First-principles data

Formula & Symmetry & Theory & Remark & Result \\
\hline
Cu$_2$B$_2$Se$_3$S & C2, No. 5 & r²SCAN & - & lattice thermal conductivity along the a axis at 300 K from the Boltzmann transport equation with r2SCAN 7.51 W/(m K); phonon thermal conductivity along b at 300 K from r²SCAN Boltzmann transport calculations 6.80 W/(m K); c-axis κ$_{lat}$ at 300 K from first-principles Boltzmann transport (r²SCAN) 6.82 W/(m K); phonon MFP at 50% of cumulative κ$_L$ at 300 K from the Boltzmann transport equation with r2SCAN 123.8 nm; mean κ$_{lat}$ at 300 K with no phonon–isotope scattering (r2SCAN phonon BTE) 7.19 W/(m K); four-phonon contribution to the total scattering rate of heat-carrying phonons at 300 K (BTE, r2SCAN) 6.3 % \\
La$_3$ScO$_6$ & R$\bar{3}$, No. 148 & r²SCAN & - & lattice thermal conductivity along the a axis at 300 K from the Boltzmann transport equation with r2SCAN 5.57 W/(m K); phonon thermal conductivity along b at 300 K from r²SCAN Boltzmann transport calculations 5.57 W/(m K); c-axis κ$_{lat}$ at 300 K from first-principles Boltzmann transport (r²SCAN) 4.90 W/(m K); phonon MFP at 50% of cumulative κ$_L$ at 300 K from the Boltzmann transport equation with r2SCAN 67.4 nm; mean κ$_{lat}$ at 300 K with no phonon–isotope scattering (r2SCAN phonon BTE) 5.35 W/(m K); four-phonon contribution to the total scattering rate of heat-carrying phonons at 300 K (BTE, r2SCAN) 3.0 % \\
ilmenite-type NaNbO3 & R-3 & r²SCAN & - & lattice thermal conductivity along the a axis at 300 K from the Boltzmann transport equation with r2SCAN 6.08 W/(m K); phonon thermal conductivity along b at 300 K from r²SCAN Boltzmann transport calculations 6.08 W/(m K); c-axis κ$_{lat}$ at 300 K from first-principles Boltzmann transport (r²SCAN) 2.89 W/(m K); phonon MFP at 50% of cumulative κ$_L$ at 300 K from the Boltzmann transport equation with r2SCAN 22.5 nm; mean κ$_{lat}$ at 300 K with no phonon–isotope scattering (r2SCAN phonon BTE) 5.02 W/(m K); 4-phonon to total scattering rate ratio τ$_{4ph}$⁻¹/τ$_{tot}$⁻¹ for heat-carrying modes at 300 K (r2SCAN) 7.6 % \\
ZnMnCr$_4$S$_8$ & F$\bar{4}$3m, No. 216 & r²SCAN & without scattering by spins & lattice thermal conductivity along the a axis at 300 K from the Boltzmann transport equation with r2SCAN 17.07 W/(m K); phonon thermal conductivity along b at 300 K from r²SCAN Boltzmann transport calculations 17.07 W/(m K); c-axis κ$_{lat}$ at 300 K from first-principles Boltzmann transport (r²SCAN) 17.07 W/(m K); mean κ$_{lat}$ at 300 K with no phonon–isotope scattering (r2SCAN phonon BTE) 17.34 W/(m K); maximum directional lattice thermal conductivity at 300 K from the Boltzmann transport equation with r2SCAN 17.07 W/(m K) \\
La$_3$Al$_5$O$_{12}$ & Ia$\bar{3}$d, No. 230 & r²SCAN & - & lattice thermal conductivity along the a axis at 300 K from the Boltzmann transport equation with r2SCAN 7.52 W/(m K); phonon thermal conductivity along b at 300 K from r²SCAN Boltzmann transport calculations 7.52 W/(m K); c-axis κ$_{lat}$ at 300 K from first-principles Boltzmann transport (r²SCAN) 7.52 W/(m K); phonon MFP at 50% of cumulative κ$_L$ at 300 K from the Boltzmann transport equation with r2SCAN 170.7 nm; mean κ$_{lat}$ at 300 K with no phonon–isotope scattering (r2SCAN phonon BTE) 7.80 W/(m K); four-phonon contribution to the total scattering rate of heat-carrying phonons at 300 K (BTE, r2SCAN) 5.6 % \\
MgZn$_3$Te$_4$ & I$\bar{4}$2m, No. 121 & r2SCAN+rVV10 & - & lattice thermal conductivity along the a axis at 300 K from the Boltzmann transport equation with r2SCAN 13.15 W/(m K); phonon thermal conductivity along b at 300 K from r²SCAN Boltzmann transport calculations 13.15 W/(m K); c-axis κ$_{lat}$ at 300 K from first-principles Boltzmann transport (r²SCAN) 12.75 W/(m K); phonon MFP at 50% of cumulative κ$_L$ at 300 K from the Boltzmann transport equation with r2SCAN 403.4 nm; mean κ$_{lat}$ at 300 K with no phonon–isotope scattering (r2SCAN phonon BTE) 13.41 W/(m K); four-phonon contribution to the total scattering rate of heat-carrying phonons at 300 K (BTE, r2SCAN) 21.0 % \\
HgInAsSe & R3m, No. 160 & r2SCAN+rVV10 & without scattering by electrons & lattice thermal conductivity along the a axis at 300 K from the Boltzmann transport equation with r2SCAN 1.68 W/(m K); phonon thermal conductivity along b at 300 K from r²SCAN Boltzmann transport calculations 1.68 W/(m K); c-axis κ$_{lat}$ at 300 K from first-principles Boltzmann transport (r²SCAN) 1.01 W/(m K); mean κ$_{lat}$ at 300 K with no phonon–isotope scattering (r2SCAN phonon BTE) 1.46 W/(m K); maximum directional lattice thermal conductivity at 300 K from the Boltzmann transport equation with r2SCAN 1.68 W/(m K) \\
Zn$_2$TeS & R3m, No. 160 & r2SCAN+rVV10 & - & lattice thermal conductivity along the a axis at 300 K from the Boltzmann transport equation with r2SCAN 10.84 W/(m K); phonon thermal conductivity along b at 300 K from r²SCAN Boltzmann transport calculations 10.84 W/(m K); c-axis κ$_{lat}$ at 300 K from first-principles Boltzmann transport (r²SCAN) 9.54 W/(m K); phonon MFP at 50% of cumulative κ$_L$ at 300 K from the Boltzmann transport equation with r2SCAN 100.6 nm; mean κ$_{lat}$ at 300 K with no phonon–isotope scattering (r2SCAN phonon BTE) 10.85 W/(m K); four-phonon contribution to the total scattering rate of heat-carrying phonons at 300 K (BTE, r2SCAN) 15.8 % \\